Computed values

tetragonal CaLa3Au4 [I4/mmm]
functional: r²SCAN
calculated Eg (with SOC): 0.00 eV

Fr4FeSbCl12 [P4/mmm]
functional: HSE06
calculated Eg (with SOC): 1.81 eV

tetragonal TiNbIr2 [P4/mmm]
functional: r²SCAN
calculated Eg (with SOC): 0.00 eV

RuSn6Bi2 [P-62m]
functional: r2SCAN+rVV10
calculated Eg (with SOC): 0.00 eV

orthorhombic Sr2SnN2 [Cmce]
functional: HSE06
calculated Eg (with SOC): 0.00 eV

triclinic Y3Os2O10 [P-1]
functional: r²SCAN
calculated Eg (with SOC): 0.00 eV

tetragonal Hf5Mn4Pd [P4/mmm]
functional: r²SCAN
calculated Eg (with SOC): 0.00 eV

Pd5SbAs [P4/mmm]
functional: r²SCAN
calculated Eg (with SOC): 0.00 eV